r²SCAN run on InP, substitutional Ga impurity at the P site, charge -2, atom: P with 4 In at 2.53 to 2.60 Å, 4.2 Å from the defect finished: Bader charge of P (ground state) = -0.84 e, change in the Bader charge of P (from the perfect crystal) = 0.00 e
r²SCAN run on AlN, substitutional P impurity at the N site, charge 0, atom: P with 4 Al at 2.18 to 2.22 Å, part of the defect finished: Bader charge of P (ground state) = -2.26 e